formula & space group & case & theory & remark & result \\
\hline
AlBr₆Cr & - & freestanding sheet, on the lattice of CrFeBr6 & GGA-PBE & - & magnetization M 0.4 μB per atom \\
HfZr3O8 & P-4m2 & - & AM05 & - & calculated direct band gap 3.983 eV \\
Ga5P3As2 & R3m & on the lattice of In5P3As2 & GGA-PBE & - & average nearest-neighbor distance 2.589 angstrom; mean distance between the gallium site and the 4 closest atoms 2.620 angstrom \\
NbSeTe & - & sheet & GGA-PBEsol & - & WF 5.1 eV \\
L10 MnPd & - & - & SevenNet-0 (machine-learned potential) & not the ground state & c44 70.76 GPa; VRH Poisson's ratio 0.420; vL (polycrystal) 4.300 km/s; isotropic aggregate VS 1.594 km/s; θD^el 217.0 K \\
CaPb3 & Pm-3m & - & r²SCAN & doubtful & N(E) within ~0.2 eV of EF 0.481 states/eV per atom; average electron speed at the Fermi level 4.928 10⁵ m/s \\
Ag₃Au₂Ni₃Sn₄ & P2/m, No. 10 & - & SevenNet-0 (machine-learned potential) & - & ΔHf -0.1 eV per atom \\
Cd2SSe & R3m & - & GGA-PBE & - & cell length a 4.287 angstrom; length of lattice vector c 21.04 angstrom; mass per unit volume 4.996 g/cc; average nearest-neighbor distance 2.598 angstrom \\
Cu₃Sn & P6₃/mmc, No. 194 & -1% biaxial strain in the (0001) plane & PET-OMat-S (machine-learned potential) & - & strain energy 1.389 meV/atom; average in-plane stress (tensile positive) -1.544 GPa \\
GePbTe₂Tl₂ & - & freestanding sheet, +2.4% uniaxial strain along a shortest lattice vector, other dimensions held & GGA-PBE & doubtful & WF 5.2 eV \\
Se₃Sn₂TeZn₂ & P4/mmm, No. 123 & - & r²SCAN & - & N(E) within ~0.2 eV of EF 0.209 states/eV per atom \\
O₇WZn₄ & F4̄3m, No. 216 & +2% biaxial strain in the (111) plane & DFT-LDA & doubtful & strain energy 7.442 meV/atom \\
C₂NbSi & P6₃mc, No. 186 & - & GGA-PBE & - & N(E) within ~0.2 eV of EF 0.439 states/eV per atom \\
ordered Cd₀.₈Hg₀.₂S & Imm2, No. 44 & +3% biaxial strain in the (001) plane & WC & doubtful: it includes the strain energy of another functional's geometry & strain energy 5.829 meV/atom \\
Co2Ni2Al3 & R-3m & - & GGA-PBEsol & - & ΔHf -0.1 eV per atom \\
LaPSc & I4/mmm, No. 139 & - & GGA-PBEsol & - & c44 22.80 GPa; VRH Poisson's ratio 0.323; vL (polycrystal) 4.658 km/s; isotropic aggregate VS 2.384 km/s; θD^el 281.3 K \\
In₃Lu & Pm3̄m, No. 221 & - & PW91 & doubtful & average electron speed at the Fermi level 7.674 10⁵ m/s \\
AuIn3 & I4/mmm & - & RPBE+D3 & doubtful: it includes the strain energy of another functional's geometry & ΔHf 0.0 eV per atom \\
Co₂Ge₂Sm & I4/mmm, No. 139 & -1.6% biaxial strain in the (001) plane & MACE-MPA-0 (machine-learned potential) & - & strain energy 4.269 meV/atom; average in-plane stress (tensile positive) -2.609 GPa \\
GeSi9 & R3m & - & MACE-MPA-0 (machine-learned potential) & without LO-TO splitting & highest-frequency Γ mode without LO–TO splitting 418 cm-1 \\
CoRh2O4 & Fd-3m & +2% biaxial strain in the (001) plane & r²SCAN & doubtful & orientationally averaged effective hole mass (harmonic average) 1.262 m_e; strain energy 6.288 meV/atom \\
rock salt NTi & Fm3̄m, No. 225 & -1% biaxial strain in the (001) plane & MEAM (force field) & - & strain energy 4.319 meV/atom; average in-plane stress (tensile positive) -7.443 GPa \\
CaO₆SrZr₂ & Pmm2, No. 25 & - & GGA-PBEsol & - & calculated Eg 3.3 eV \\
BiLi₂O₆V & R3, No. 146 & on the lattice of Li2NbBiO6 & GGA-PBEsol & - & calculated direct band gap 1.250 eV \\